Calculated properties

Task: estimate the HSE06 result for a defect pair of interstitial fluorine and a substitutional platinum dopant in silicon (ground-state structure at each charge state q).
Answer: formation energy change ΔE_form of the defect in charge state 0 for a +1.5% hydrostatic change in cell volume -102 meV, formation energy shift for q = 0 under +2% in-plane biaxial strain on (001), energetically preferred orientation -333 meV and E_form(ε = +1%) − E_form(ε = 0), uniaxial σ ∥ [110], q = 0, lowest-energy orientation -141 meV

Task: estimate the HSE06 result for a defect pair of a missing nitrogen atom and indium substituting for gallium in gallium nitride (ground-state structure at each charge state q) (remark: not checked against measurements).
Answer: ΔE^f (q = +2, EF = Ev, hydrostatic, ΔV/V0 = +1.5%) -199 meV, strain-induced shift in formation energy under +2% in-plane biaxial strain on (001), q = +2, EF = E_VBM -262 meV and ΔE_form (+1% strain, uniaxial stress ∥ [100], q = +2, EF at VBM, most stable orientation) -43 meV